DFT results

When the Co-decorated Σ9 (221)[1-10] symmetric tilt grain boundary in fcc Cu (substitutional solute on the Cu site, 5.21 atoms nm⁻²) is calculated with r2SCAN + Landauer transport (remark: this method missed its lab check on pure metals' clean boundaries; the solute hardly binds there; the solute's site lies off the boundary plane; what a magnetic solute adds depends strongly on the functional), the specific resistance, ↑ spin channel only is 0.524 fΩ m² and the spin-down areal resistance is 1.19 fΩ m². When the Σ19 (116)[1-10] symmetric tilt grain boundary in CsCl-type RuAl is calculated with r2SCAN + Landauer transport (remark: this method missed its lab check on pure metals' clean boundaries; its magnetic state is unsure; may not be converged), the specific resistance, ↑ spin channel only is 1.40 fΩ m² and the spin-down areal resistance is 1.40 fΩ m². We ran PBEsol + Landauer transport on the Mn-decorated Σ5(001) twist GB in fcc-Rh (substitutional solute on the Rh site, 2.77 atoms nm⁻²) (remark: the same calculation in r2SCAN missed its lab check on pure metals' clean boundaries; what a magnetic solute adds depends strongly on the functional; may not be converged) and found that its specific resistance, ↑ spin channel only is 0.946 fΩ m² and its spin-down areal resistance is 1.08 fΩ m². When Mn substitutionals on Ti sites at the (011) TB in C54 TiSi2 (3.53 nm⁻² solute, setting a < b < c) is calculated with r2SCAN + Landauer transport (remark: this method missed its lab check on pure metals' clean boundaries; the solute hardly binds there; the solute's site lies off the boundary plane; what a magnetic solute adds depends strongly on the functional; the functionals differ on the solute's moment; may not be converged), the specific resistance, ↑ spin channel only is 5.32 fΩ m² and the spin-down areal resistance is 2.15 fΩ m². We ran r2SCAN + Landauer transport on the bcc Mo(110) / 9 atomic planes of O-terminated monoclinic MoO2(010) / hcp Ru(0001) junction (listed from the bottom up, matched at 23:6:27 surface cells, strained by up to 4%, each crystal's close-packed rows turned from the last one's by 5° then 24°) (remark: this method missed its lab check on sharp joins of pure metals; an idealized interface; a layer is distorted or partly rebuilt; a lower structure may exist) and found that its specific resistance, ↑ spin channel only is 8.50 fΩ m² and its spin-down areal resistance is 8.24 fΩ m².